Calculated properties

* RuCoNi (space group C2/m), +3% uniaxial strain along [010]: PBEsol density of states within about 0.2 eV of the Fermi energy 1.404 states/eV per atom, spin polarisation in the vicinity of the Fermi level -16.25 %, largest single-site spin moment (m_max) 1.367 Bohr magnetons, energy relative to the unstrained structure 8.403 meV atom⁻¹, longitudinal stress in uniaxial tension (+) or compression (−) 7.259 GPa
* Sr2FeGe2O7 (space group P-421m, No. 113): PBE+U mean atomic volume 15.7 Å3/atom
* HfZr2CN2 (space group C2/m), +0.5% biaxial strain in the (001) plane: PBEsol cell parameter a 16.88 Å, unit-cell parameter b 3.252 Å, c-axis length 5.594 Å, D_calc 9.210 g cm⁻³, average nearest-neighbor distance ⟨dNN⟩ 2.269 Å, shortest Hf nearest-neighbour distance 2.249 Å
* InAlZnO4 (space group R3m, No. 160): SevenNet-0 (machine-learned potential) mean atomic volume 11.7 Å3/atom